Computed values

At the r2SCAN+rVV10 level, the reaction O-H* + RuO4 → O-RuO3(OH)* at a full inhibitor layer of acetic acid (bound by AcOH + OH* → C2H3O2* + H2O; 3.4 per nm²) on a-SiO2 (4.1 OH/nm²) (1.45 nm² periodic slab model) (remark: not checked against measurements; one patch of a glass that a learned potential made; the slab has a lower form) shows a transition-state energy (relative to the separated reactants) of 1.18 eV, an activation barrier (from the adsorbed state) of 1.78 eV, a shift of the transition-state energy by the inhibitor (inhibited less uninhibited surface, each at its best site) of 0.55 eV and a reaction energy (from the separated reactants to the adsorbed products) of 0.99 eV.
At the optB88-vdW//r2SCAN+rVV10 level, the reaction [C5H14NSi]* + RuCpEt(CO)2 → Et* + [C5H14NSi]Ru(C5H5)(CO)2* (RuCpEt(CO)2 = dicarbonyl(cyclopentadienyl)(ethyl)ruthenium) at a full inhibitor layer of (dimethylamino)trimethylsilane (bound by SiMe3(NMe2) → SiC5H14N* + ½ H2; 1.9 per nm²) on bare Ru(0001) (1.57 nm² cell) (remark: not checked against measurements; from a constrained structure, not a true saddle) shows a transition-state energy (relative to the separated reactants) of 2.51 eV and an activation barrier (from the adsorbed state) of 3.17 eV.
According to r2SCAN+rVV10, the reaction C4H10N* + H2O → BuNH2 + OH* at a full inhibitor layer of butylamine (bound by BuNH2 → C4H10N* + ½ H2; 6.1 per nm²) on bare Cu(111) (1.48 nm² cell) (remark: this method missed its lab check on layers' densities and losses; an unconfirmed saddle) has a transition-state energy (relative to the separated reactants) of 0.23 eV and a largest barrier from a minimum on the path itself of 0.02 eV.
At the HSE06-D3(BJ)//r2SCAN+rVV10 level, the reaction MoCl5 → MoCl4* + Cl* at a full inhibitor layer of butanethiol (bound by BuSH + OH* → C4H9S* + H2O; 4.1 per nm²), less one molecule per cell, on a-MoO3 with 4.1 OH/nm² (Mo native oxide model) (1.46 nm² periodic slab model) (remark: not checked against measurements; a structure isn't fully relaxed; from a constrained structure, not a true saddle; its electronic state is in doubt; may be too low, as electrons probably enter the slab's coarsely sampled conduction band; one patch of a glass that a learned potential made) shows a transition-state energy (relative to the separated reactants) of -0.17 eV, an activation barrier (from the adsorbed state) of 0.95 eV and a shift of the transition-state energy by the inhibitor (inhibited less uninhibited surface, each at its best site) of 0.26 eV.
At the HSE06-D3(BJ)//r2SCAN+rVV10 level, the reaction [C2H3O2]* + RuCpEt(CO)2 → [C2H3O2]Ru(C5H5)Et(CO)* + CO (RuCpEt(CO)2 = dicarbonyl(cyclopentadienyl)(ethyl)ruthenium) at a full inhibitor layer of acetic acid (bound by AcOH + NH2* → C2H3O2* + NH3; 4.3 per nm²), less one molecule per cell, on amorphous Si3N4 with 4.3 NH2 and 4.3 NH per nm² (1.16 nm² cell) (remark: not checked against measurements; an unconfirmed saddle; its edge-sharing tetrahedra may be unusually reactive; one patch of a glass that a learned potential made; the slab has a lower form) shows a transition-state energy (relative to the separated reactants) of 1.90 eV and an activation barrier (from the adsorbed state) of 2.75 eV.
According to rev-vdW-DF2 on r2SCAN+rVV10 geometries, the reaction Si-N + H2 → Si-H + H-N of one molecule with one Si-N bond in hydrogenated amorphous silicon nitride (a-SiN:H, 20 at.% H, Si44N62H26 supercell) (breaking one 1.75 Å bond, chosen for its low saddle-point energy, between an attacked Si with 4 N ligands and a leaving N linking 3 Si at 116° and 133° to the bond) (remark: barely checked against measurements; the glass is a bond-switching model; other bonds change too; probably about 0.2 eV too low, to judge by coupled cluster on molecules; the attacked bond doesn't fully break) has a transition-state energy (relative to the free gas and the empty glass) of 1.29 eV and an activation barrier (from the molecule's lowest state beside the bond) of 1.19 eV.
At the r2SCAN+rVV10 level, the reaction [C2H5O]* + MoCl5 → Cl* + [C2H5O]MoCl4 at a full inhibitor layer of ethanol (bound by EtOH + OH* → C2H5O* + H2O; 5.6 per nm²), less one molecule per cell, on Cu2O(100) with bridging OH at an areal density of 5.6/nm², standing in for copper's native oxide (1.43 nm² periodic slab model) (remark: not checked against measurements; from a constrained structure, not a true saddle) shows a transition-state energy (relative to the separated reactants) of -1.35 eV and an activation barrier (from the adsorbed state) of 0.58 eV.
According to rev-vdW-DF2 on r2SCAN+rVV10 geometries, the reaction P-O + HCl → P-Cl + H-O of one molecule with one P-O bond in phosphosilicate glass (P/Si molar ratio 0.125, simulated as Si32P4O74) (at a single typical bond 1.57 Å long, where the attacked phosphorus has 4 P–O bonds and the leaving oxygen has 1 O–P and 1 O–Si bonds 134° apart) (remark: barely checked against measurements; the glass is a bond-switching model; probably about 0.2 eV too low, to judge by coupled cluster on molecules) has a transition-state energy (relative to the free gas and the empty glass) of 2.02 eV and an activation barrier (from the molecule's lowest state beside the bond) of 2.41 eV.
According to rev-vdW-DF2//r2SCAN+rVV10, the reaction [C2H2N3]* + MoCl5 → Cl* + [C2H2N3]MoCl4* at a full inhibitor layer of 1,2,4-triazole (bound by triazole → C2H2N3* + ½ H2; 5.6 per nm²) on bare TiN(100) (1.78 nm² cell) (remark: not checked against measurements; from a constrained structure, not a true saddle) has a transition-state energy (relative to the separated reactants) of 3.73 eV.
At the optB88-vdW//r2SCAN+rVV10 level, the reaction MoO2Cl2 → MoO2Cl* + Cl* at a full inhibitor layer of bis(dimethylamino)dimethylsilane (bound by SiMe2(NMe2)2 → SiC6H17N2* + ½ H2; 2.0 per nm²) on pristine Mo(110) (1.54 nm² periodic slab model) (remark: not checked against measurements; the inhibitors move aside, over an unknown barrier; the top may be a constrained point on the way into the layer) shows a transition-state energy (relative to the separated reactants) of -1.27 eV.
According to optB88-vdW//r2SCAN+rVV10, the reaction [C5H7O2]* + HfCpCl3 → Cl* + [C5H7O2]Hf(C5H5)Cl2* (HfCpCl3 = trichloro(cyclopentadienyl)hafnium) at a full inhibitor layer of acetylacetone (enol) (bound by Hacac → C5H7O2* + ½ H2; 2.7 per nm²) on pristine W(110) (1.48 nm² periodic slab model) (remark: not checked against measurements; from a constrained structure, not a true saddle) has a transition-state energy (relative to the separated reactants) of 1.27 eV and an activation barrier (from the adsorbed state) of 1.94 eV.
According to rev-vdW-DF2//r2SCAN+rVV10, the reaction MoCl5 → MoCl4* + Cl* at a full inhibitor layer of isopropanol (bound by iPrOH + OH* → C3H7O* + H2O; 3.6 per nm²), less one molecule per cell, on a-Al2O3 (7.2 OH/nm²) (1.11 nm² periodic slab model) (remark: not checked against measurements; from a constrained structure, not a true saddle; one patch of a glass that a learned potential made; other bonds change too; the slab has a lower form) has a transition-state energy (relative to the separated reactants) of -1.04 eV and a shift of the transition-state energy by the inhibitor (inhibited less uninhibited surface, each at its best site) of 0.37 eV.
According to rev-vdW-DF2//r2SCAN+rVV10, the reaction [C4H9S]* + Ru(tmm)(CO)3 → [C4H9S]Ru(tmm)(CO)2* + CO (Ru(tmm)(CO)3 = tricarbonyl(trimethylenemethane)ruthenium) at a full inhibitor layer of butanethiol (bound by BuSH + OH* → C4H9S* + H2O; 5.2 per nm²), less one molecule per cell, on a-InGaZnO4 (6.9 OH/nm²) (1.16 nm² periodic slab model) (remark: not checked against measurements; an unconfirmed saddle; one patch of a glass that a learned potential made; the slab has a lower form) has a transition-state energy (relative to the separated reactants) of 1.92 eV and an activation barrier (from the adsorbed state) of 2.34 eV.
At the r2SCAN+rVV10 level, the reaction O-H* + Ru(EtCp)2 → O-Ru(EtCp)* + EtCpH (Ru(EtCp)2 = bis(ethylcyclopentadienyl)ruthenium) at a full inhibitor layer of ethanol (bound by EtOH + OH* → C2H5O* + H2O; 4.5 per nm²), less one molecule per cell, on hydroxylated monoclinic ZrO2(-111) facet bearing 4.5 bridging OH groups per square nanometer (1.33 nm² periodic slab model) (remark: not checked against measurements) shows a transition-state energy (relative to the separated reactants) of 1.46 eV, an activation barrier (from the adsorbed state) of 2.37 eV, a shift of the transition-state energy by the inhibitor (inhibited less uninhibited surface, each at its best site) of 0.68 eV, a reaction energy (from the separated reactants to the adsorbed products) of 0.89 eV and a reaction energy (from the separated reactants to the separated products) of 1.97 eV.
At the RPBE//r2SCAN+rVV10 level, the reaction Hf(NEtMe)4 → Hf(NEtMe)3* + NEtMe* (dissociative adsorption) on bare monoclinic HfO2(-111) (1.31 nm² cell) (remark: r2SCAN+rVV10 missed its lab check on barriers; a higher saddle may lie on the way; a lower path may exist; crowded by its periodic images; the saddle covers only a later part of the step) shows a transition-state energy (relative to the separated reactants) of 1.38 eV and a reverse barrier of 0.35 eV.
According to rev-vdW-DF2//r2SCAN+rVV10, the reaction Si-H* + HfCl4 → Si-Cl* + HfHCl3 at a full inhibitor layer of butylphosphonic acid (bound by BuPO3H2 + H* → PC4H10O3* + H2; 5.1 per nm²), less one molecule per cell, on Si(100)-(2×1), with one H on each dimer atom (1.18 nm² cell) (remark: not checked against measurements) has a transition-state energy (relative to the separated reactants) of 1.06 eV, an activation barrier (from the adsorbed state) of 1.87 eV, a shift of the transition-state energy by the inhibitor (inhibited less uninhibited surface, each at its best site) of 0.37 eV, a reaction energy (from the separated reactants to the adsorbed products) of 0.67 eV and a reaction energy (from the separated reactants to the separated products) of 1.23 eV.